With DFT-r2SCAN, we obtain for a Ga atom (with a share of the trapped electrons; neighbours O at 1.88, 1.90 and 1.94 Å; H at 1.96 Å; nearest metal In at 2.74 Å; 1.61 Å from the defect) at an O vacancy holding one H (charge -1; as H on metal; the missing O was bonded to 2 In and 2 Ga; nearest metals Ga at 1.6 Å, In at 2.1 Å, Ga at 2.2 Å, In at 2.8 Å and Zn at 3.4 Å) in amorphous In-Ga-Zn oxide (In:Ga:Zn = 3:2:1) (remark: a learned potential made the glass; it may ionize in a larger cell; metals trap two of the electrons, and in HSE06 such forms are almost never as stable as charge +1) a Δns in the atomic sphere relative to the same atom without the defect of 0.05.
Calculations on the point defect Nb_Y in YAl₃N₄ in Cm (alloy with ordered site occupancies) with DFT-HSE06 (remark: less sure for a partly filled d or f shell; the host's gap may be too narrow) yield a (2+/+) CTL above the VBM of 2.61 eV, a (2+/+) CTL below the CBM of 1.12 eV, a (+/0) CTL above the VBM of 3.13 eV and a (+/0) CTL below the CBM of 0.60 eV.
Calculations on an additional titanium atom in the amorphous Si₃N₄ matrix (charge state +3, EF at midgap, averaged over the lowest-energy site of each cell) with PBEsol on r2SCAN geometries (remark: not checked against measurements; a learned potential made the glass; the guest binds to a flaw of the glass in some cells; this method may prefer other sites) yield an E_sol (ref. bulk Ti) of 0.97 eV and a formation energy with μ_Ti set to the energy of an isolated Ti atom of -4.86 eV.
Calculations on the aqueous conversion of [Hf(C6H5O7)(H2O)5]⁺ (square antiprismatic, singlet, ligand bound by 1 alcohol O and 2 carboxyl O, protonated at carboxyl O) to [Hf(C6H5O7)(H2O)4]⁺ (capped trigonal prismatic, singlet, ligand bound by 1 alcohol O and 2 carboxyl O, protonated at carboxyl O) (balanced by liquid water; ligand, in any protonation state: citrate) with ωB97M-V/SMD//B3LYP-D4 with no outer waters (remark: not checked against measurements) yield a Gibbs energy change under standard-state conditions at 25 °C of 4.9 kJ/mol.
Calculations on the point defect Ni_Ga in β-gallium oxide (octahedral Ga site, +1 charge state, free-carrier scattering neglected, defect concentration 1×10²⁰ cm⁻³, directionally averaged) with PBEsol (partly with r2SCAN force constants) + T-matrix and Boltzmann transport (remark: the same calculation in r2SCAN missed its lab check on dopants that give free carriers; the defect's scattering is probably a little low; the change in the bonds probably reaches beyond the atoms calculated) yield a LTC at room temperature with the defect modelled solely by changes in interatomic force constants of 15.9 W/(m·K).
Calculations on the point defect Zr_Ta in Ta₄N₃ in I4/mmm (vacancy-ordered rock-salt structure, lowest-energy inequivalent site) with optB86b-vdW on r2SCAN geometries (remark: not checked against measurements) yield a solution energy of Zr relative to bulk Zr and bulk Ta of -1.32 eV.
Calculations on the point defect Nb_Ge in rutile germanium dioxide (net spin moment: 0 μB for charge +1, 1 μB for charge 0) with DFT-r2SCAN yield a total mass-weighted distortion ΔQ (+1/0) of 0.96 amu^½ Å and a maximum atomic displacement between charge states +1 and 0 of 0.06 angstrom.
With r2SCAN with HSE06 band edges, we obtain for interstitial Ru in Dy2O3 in Ia-3 (remark: a lower state may be missing; less sure for a partly filled d or f shell; an unsure finite-size correction; the host's gap may be too narrow) a (4+/3+) CTL above the VBM of 0.67 eV, a (4+/3+) CTL below the CBM of 4.79 eV, a (3+/2+) CTL above the VBM of 1.51 eV and a (3+/2+) CTL below the CBM of 3.94 eV.
Calculations on an O atom (bonded to 2 In and 1 Ga; to 2 In and 2 Ga without the defect; 2.90 Å from the defect) at an O vacancy (charge +2; the missing O was bonded to 1 In, 2 Ga and 1 Zn; nearest metals In at 2.4 Å, Ga at 2.5 Å, Zn at 2.7 Å, Ga at 2.8 Å and Zn at 3.2 Å) in amorphous In-Ga-Zn-O (In:Ga:Zn = 1:4:1) with HSE06 on r2SCAN geometries (remark: such values missed their lab check; a learned potential made the glass; includes a lasting rearrangement of the glass) yield a ¹⁷O quadrupolar coupling constant C_Q of 5.06 MHz.
Calculations on an H on metal at an O vacancy holding one H (charge -1; with two electrons trapped on metals) in a-InGaO (In:Ga = 1:2) with LAK on r2SCAN geometries (remark: such values missed their lab check, which had only other elements; a learned potential made the glass; some sites may ionize in a larger cell; some sites aren't minima in HSE06; some sites include a lasting rearrangement of the glass; most sites are probably less stable than at charge +1) yield a ²H NQCC magnitude abs(C_Q), averaged over the 3 sites where it is bonded to 2 In of 0.059 MHz and a magnitude of the ²H quadrupole coupling constant C_Q (e²qQ/h), mean of 7 sites bonded to 1 In and 1 Ga of 0.071 MHz.
With harmonic transition-state theory on RPBE//rev-vdW-DF2, we obtain for the reaction Ir(cod)(Cp)* + O* → Ir(cyclo[CCHCHCHCH])(cod)* + OH* on Ir(100) (cod: 1,5-cyclooctadiene) (remark: a lower minimum lies just before the saddle) a log10(kf/s⁻¹) at 200 °C, per site at unit coverages of 6.9, a log10(kf/s⁻¹) at 300 °C, per site at unit coverages of 7.9 and a log10(kf/s⁻¹) at 400 °C, per site at unit coverages of 8.6.
With PBEsol ΔSCF on r2SCAN+rVV10 geometries, we obtain for a surface Ge atom (bonded to 3 Ge, and to Al of the adsorbate; 0.2 Å below the adsorbate-free surface's top heavy atom) beside intact adsorbed AlEt3 on bare Ge(100) in the p(2×2) buckled-dimer reconstruction (θ = 0.78 nm⁻²) (remark: its lab check passed, but had no case like this; a 3p hole stands in for the 3d one; at best metastable, as a reacted form is lower) a binding energy Eb of the germanium 3d5/2 level with respect to the vacuum level of the surface without adsorbates (calibrated to one measured line) of 33.46 eV and a Ge 3d5/2 chemical shift referenced to the substrate's own Ge 3d5/2 line of -0.36 eV.
Calculations on the reaction O-H* + AlCl3 → O-AlCl2* + HCl (first ligand exchange) on hydroxylated monoclinic ZrO2(001), with 7.5 bridging OH per nm² (1.07 nm² cell) with r2SCAN+rVV10 yield an Al-O bond length of the newly formed bond in the product of 1.74 angstrom.
With DD-r2SCAN + one-dimensional multiphonon theory with HSE06 coupling, we obtain for the point defect Se_O in c-indium oxide (net spin moment: 0 μB for charge +6, 1 μB for charge +5) (remark: it has rearranged away from the named sites; one charge is never the lowest (negative U); an unsure charge correction; one vibration describes it poorly; from an extrapolated curve; near or past the s-wave limit, so it only shows fast capture; such values missed their lab check badly, and real capture can be far faster) a direct NMP electron capture cross section, 300 K, charge state +6 of 6.6e-13 cm².
Calculations on polar orthorhombic (Pca21) HfO2 with Y on 6.25% of the cation sites and Nb on 6.25% of the cation sites ((001) film at -2% biaxial strain, one quasi-random Hf28Y2Nb2O64 cell, lowest unconstrained path found for polarization reversal in 32 formula units) with r2SCAN+rVV10 yield a volume per cation at the transition state of 32.57 Å3 and a calculated energy gap (at the transition state) of 3.6 eV.
With DFT-r2SCAN, we obtain for near-interfacial aluminum vacancy in the Al₂O₃/Al₀.₂₅Ga₀.₇₅N(0001) system (in Al₀.₂₅Ga₀.₇₅N, 4.1 Å from interface 2 (Al₀.₂₅Ga₀.₇₅N (000-1), N face, against Al₂O₃), 4 N neighbours) (remark: one site in one model; shallow levels aren't counted; the defect moves or rebonds away from this site) a q(EF = E_VBM), Al₀.₂₅Ga₀.₇₅N of 3 e and a stable charge state for the Fermi level at the Al₀.₂₅Ga₀.₇₅N conduction band minimum of -3 e.
Calculations on an anatase TiO₂ supercell of 12 formula units with 2 Ti replaced by In and 1 O vacancy (most stable of the configurations tested, unstressed, P1 space group, axes in the ideal anatase setting with a ≤ b) with DFT (LDA) (remark: the same calculation in r2SCAN+rVV10 missed its lab check) yield a soft-mode fraction of the ionic dielectric constant along a of 0.14 and a fraction of the c-axis ionic permittivity due to the soft mode of 0.13.
With r2SCAN on HSE06 geometries, we obtain for a nearest-neighbor Ge_Si–Se_Si pair in diamond cubic silicon in Fd-3m (charge +1, spin 1/2, about C3v symmetry, nucleus: Si with 4 Si at 2.35 to 2.36 Å, 3.67 Å from the atom with the most spin, mean of 3 alike) (remark: probably depends on the cell's size) a local spin population from Voronoi analysis of 0.010 electrons.
Calculations on a two-Si-coordinated N dangling bond near the interface of nitrogen-incorporated SiO₂ on Si₀.₇₅Ge₀.₂₅(110) strained to match Si (0.3 Å into the amorphous SiO2 from interface 2, total charge 0, reaction: N-H + H′2 → N-H′ + HH′) with r2SCAN + harmonic transition-state theory (remark: one path at one site in one model; only H's modes are counted; no tunnelling; the same calculation in HSE06 missed its lab check) yield a hydrogen/deuterium rate ratio of the forward reaction at 125 °C of 3.0, a hydrogen/deuterium rate ratio of the forward reaction at 400 °C of 2.4, a factor by which the reverse reaction is faster with hydrogen than with deuterium at 125 °C of 3.0 and a factor by which the reverse reaction is faster with hydrogen than with deuterium at 400 °C of 2.4.
Calculations on diffusion of the Ti vacancy along the Σ17 (410)[001] symmetric tilt grain boundary in rock-salt TiN with DFT-PBEsol (remark: not checked against measurements) yield an activation energy for migration along [001] of 3.07 eV, an activation energy for migration along [1-40] of 3.71 eV, a migration barrier along the easiest direction, referenced to bulk of -0.95 eV and a migration barrier in the easiest direction minus the bulk's, plus the segregation energy of -1.50 eV.
With DFT-r2SCAN, we obtain for V_O in amorphous In-Si-Zn-O (In:Si:Zn = 3:1:2 at. ratio) (EF = E_CBM, μ = ½E(O₂)) (remark: a learned potential made the glass; not checked against measurements; some of its traps are shallow in r2SCAN, and may ionise in a larger cell) a formation energy standard deviation among defect sites, charge 0 of 0.71 eV.
With ωB97M-V/C-PCM//B3LYP-D4, we obtain for the aqueous oxidation of the Ge-Ge bond of GeH3-GeH3 (a cluster model of germanium) by ClO⁻ (3 further explicit waters, etchant at 1 mol/L, one-step oxidation) (remark: this method missed its lab check; the change with temperature is unreliable; only the oxidant's O transfer was searched, and its Cl transfer may be much faster; ωB97M-V's barriers for Ge and SiGe are far above those from measured etch rates) a base-10 logarithm of the per-bond Eyring rate in s⁻¹ at 80 °C and an etchant concentration of 1 mol L⁻¹ of -6.7.
With HSE06 at r2SCAN's lattice, we obtain for F on As's site in zinc-blende GaAs in F-43m (charge 0, C2v symmetry, atom: the defect's F, with 2 Ga as neighbours) a highest single-atom vibrational wavenumber in a 64-site cell with one k-point and all other atoms frozen of 244 cm^-1.
Calculations on a nearest-neighbor Al_Ga–Nᵢ pair in alpha-gallium nitride (charge 0, C1 symmetry, local vibrational mode: the 6th highest of 6, in a phonon gap) with DFT-r2SCAN yield a polar angle θ of the displacement relative to c (defect Al) of 74 degrees.
With r2SCAN+rVV10, we obtain for the reaction P-O + HBr → P-Br + H-O of one molecule with one P-O bond in PSG with a 1:8 P:Si atomic ratio (modeled as Si₃₂P₄O₇₄) (in the pre-reaction complex at a representative 1.55 Å P–O bond, attacked P coordinated by 4 O, leaving O by 1 P and 1 Si at 152° to the bond) (remark: the glass is a bond-switching model) an interatomic distance from the attacked P center to the leaving-group O of 1.55 angstrom, a distance of the molecule's bromine atom from the attacked phosphorus atom of 3.47 angstrom, a separation of the migrating hydrogen from the molecule-derived bromine of 1.65 angstrom and an O···H distance (leaving atom to transferred atom) of 2.86 angstrom.
Calculations on the band of the antisymmetric Si-O stretch of O bonded to two Si (mixed with the rock of CH3 bonded to N; one mode per cell) at the reacting site after the step O-SiMe3* + SiH(NMe2)3 → O-SiH(NMe2)2* + SiMe3(NMe2) (earlier: SiMe3(NMe2) binds at O-H and loses NMe2 as HNMe2) on α-cristobalite SiO2(101) with 4.9 single silanols per nm² (1.6 nm² cell) with DFT-PBEsol (remark: not checked against measurements; the product may have lower forms) yield a surface-normal component of the infrared intensity per cell of 180 km/mol.
With HSE06 ΔSCF on r2SCAN+rVV10 geometries, we obtain for a C atom (in C2H5Ga; bonded to 3 H and C) of the adsorbed product of the step O-H* + O-GaEt2* → (O)2GaEt* + C2H6 (earlier: GaEt3 binds at O-H and loses Et as C2H6) on hydroxylated rutile SnO₂(110) (OH_t 4.7 nm⁻², OH_br 4.7 nm⁻²) (θ = 0.78 nm⁻²) (remark: its lab check passed, but had no case like this; the product may have lower forms) a binding energy Eb of the carbon 1s level with respect to the vacuum level of the surface without adsorbates (calibrated to one measured line) of 289.59 eV.
Calculations on the gas-phase dissociation GeH2(NMe2)2⁺ → GeH2(NMe2) + NMe2⁺ (rearranged) with ωB97M-V//ωB97X-D3(BJ) (remark: not checked against measurements) yield an energy of dissociation at 0 K of 1.30 eV.
With r2SCAN ΔSCF on HSE06 geometries, we obtain for a Zr atom (bonded to 5 O at 1.92 to 2.28 Å; 1.8 Å from the defect's centre; 4.5 Å into the amorphous ZrO2 from the interface) at an O vacancy (charge 0; 5.7 Å into the amorphous ZrO2 from the interface) in a stack of bilayer of a-ZrO₂ on top of a-Al₂O₃ (remark: atoms' shifts narrowly missed their lab check; one small model of the interface; includes a wider rearrangement of the stack) a Zr 3d binding energy shift relative to the average inside the defect-free amorphous ZrO₂ of -1.02 eV.
With DFT-r2SCAN, we obtain for the nearest metal to an H on metal at interstitial H (charge -1) in a-InGaO (In:Ga = 1:1) (remark: such values missed their lab check, which had only other elements; a learned potential made the glass; some sites include a lasting rearrangement of the glass; most sites probably have a lower form) a ¹¹⁵In NMR quadrupolar coupling magnitude abs(C_Q), averaged over 12 In sites of 277 MHz, a lowest absolute value of C_Q(¹¹⁵In) across 12 sites occupied by indium of 174 MHz, a highest absolute value of C_Q(¹¹⁵In) across 12 sites occupied by indium of 448 MHz, a standard deviation (1σ) of the magnitude of the ¹¹⁵In quadrupolar coupling constant C_Q over 12 In sites of 89 MHz, a magnitude of the ¹¹⁵In quadrupole coupling constant C_Q (e²qQ/h), mean of 4 sites bonded to 4 O and 1 H of 230 MHz and a magnitude of the ¹¹⁵In quadrupole coupling constant C_Q (e²qQ/h), mean of 6 sites bonded to 5 O and 1 H of 258 MHz.
Calculations on rupture of the silicon–carbon bond of the low-k organosilicate model compound Si(OH)F₂-CH₃ by the combined action of HF and H₃O⁺ in an aqueous medium (3 additional explicit water molecules, 1 M preassociated etchant, alternative associative pathway, not the lowest path found) with ωB97M-V/C-PCM//B3LYP-D4 (remark: this method missed its lab check) yield a Δ‡G at 25 °C (greatest increase from the reactants or any preceding local minimum) of 159.2 kJ/mol.
Calculations on the point defect Ni_Al in wurtzite aluminum nitride (charge 0, spin 3/2, about C3v symmetry, nucleus: Ni with 4 N at 1.93 to 1.95 Å, part of the defect and with the most spin) with DD-PBE0 on HSE06 geometries (remark: transition-metal guests' couplings missed their lab check; the orbital term is left out, and may be large) yield a ⁶¹Ni anisotropic hyperfine coupling (A∥ − A_iso)/2 of 2.47 MHz.